crystal & space group & system & theory & remark & result \\
\hline
4H-SiC & - & arsenic-on-silicon substitution, ground-state configuration in each charge state & DD-r²SCAN & not checked against measurements & relaxation volume (charge +1, Fermi level at the valence band top) 1.9 Å³; relaxation volume (charge +1, Fermi level at the conduction band bottom) 2.3 Å³; slope of the formation energy with tensile biaxial strain in the (001) plane (charge +1, Fermi level at the valence band top) -81 meV/%; slope of the formation energy with tensile strain under uniaxial stress along [100] (charge +1, Fermi level at the valence band top) -32 meV/% \\
quartz (SiO$_2$) & P3$_2$21, No. 154 & phosphorus-on-silicon substitution next to interstitial oxygen, ground-state configuration in each charge state & DFT-HSE06 & not checked against measurements & relaxation volume (charge +1, Fermi level at the valence band top) 4.3 Å³; relaxation volume (charge +1, Fermi level at the conduction band bottom) 21.1 Å³; slope of the formation energy with tensile biaxial strain in the (001) plane (charge +1, Fermi level at the valence band top) 16 meV/%; slope of the formation energy with tensile strain under uniaxial stress along [100] (charge +1, Fermi level at the valence band top, minimum over orientations) 4 meV/%; slope of the formation energy with tensile strain under uniaxial stress along [100] (charge +1, Fermi level at the valence band top, maximum over orientations) 13 meV/% \\
monoclinic ZrO2 & P21/c & interstitial He, in the lowest form on its migration path & DFT-PBEsol & not checked against measurements & relaxation volume (charge 0) 3.3 Å³ \\
HfSiO$_4$ & I4$_1$/amd, No. 141 & vacancy on the hafnium sublattice next to a hydrogen interstitial defect, ground-state configuration in each charge state & DFT-HSE06 & not checked against measurements & relaxation volume (charge -3, Fermi level at the valence band top) 9.8 Å³; relaxation volume (charge -3, Fermi level at the conduction band bottom) -2.0 Å³; slope of the formation energy with tensile biaxial strain in the (001) plane (charge -3, Fermi level at the valence band top) -110 meV/%; slope of the formation energy with tensile strain under uniaxial stress along [100] (charge -3, Fermi level at the valence band top, minimum over orientations) -60 meV/%; slope of the formation energy with tensile strain under uniaxial stress along [100] (charge -3, Fermi level at the valence band top, maximum over orientations) -45 meV/% \\
wurtzite GaN & - & magnesium-on-gallium substitution, ground-state configuration in each charge state & DFT-r2SCAN & not checked against measurements & relaxation volume (charge -1, Fermi level at the valence band top) 2.9 Å³; relaxation volume (charge -1, Fermi level at the conduction band bottom) -2.8 Å³; slope of the formation energy with tensile biaxial strain in the (001) plane (charge -1, Fermi level at the valence band top) -37 meV/%; slope of the formation energy with tensile strain under uniaxial stress along [100] (charge -1, Fermi level at the valence band top) -12 meV/% \\
diamond cubic Si & - & gallium substitutional next to a manganese interstitial defect, ground-state configuration in each charge state & DD-r²SCAN & - & relaxation volume (charge +1, Fermi level at the valence band top) 11.7 Å³; relaxation volume (charge +1, Fermi level at the conduction band bottom) 9.0 Å³; slope of the formation energy with tensile biaxial strain in the (001) plane (charge +1, Fermi level at the valence band top) -91 meV/%; slope of the formation energy with tensile strain under uniaxial stress along [110] (charge +1, Fermi level at the valence band top, minimum over orientations) -48 meV/%; slope of the formation energy with tensile strain under uniaxial stress along [110] (charge +1, Fermi level at the valence band top, maximum over orientations) -38 meV/% \\
β-Si$_3$N$_4$ & - & boron-on-silicon substitution next to antisite silicon on the nitrogen sublattice, ground-state configuration in each charge state & DFT-HSE06 & not checked against measurements & relaxation volume (charge +2, Fermi level at the valence band top) 4.7 Å³; relaxation volume (charge +2, Fermi level at the conduction band bottom) 9.1 Å³; slope of the formation energy with tensile biaxial strain in the (001) plane (charge +2, Fermi level at the valence band top) -344 meV/%; slope of the formation energy with tensile strain under uniaxial stress along [100] (charge +2, Fermi level at the valence band top, minimum over orientations) -166 meV/%; slope of the formation energy with tensile strain under uniaxial stress along [100] (charge +2, Fermi level at the valence band top, maximum over orientations) 33 meV/% \\
Cu & Fm$\bar{3}$m, No. 225 & hydrogen interstitial defect, in the energetically most favorable arrangement on its migration route & RPBE & the same calculation in PBEsol missed its lab check & relaxation volume 2.7 Å³ \\